DFT results

LuSeO3F (space group P21/m) by SevenNet-l3i5 (machine-learned potential) -> volume 16.2 Å³/atom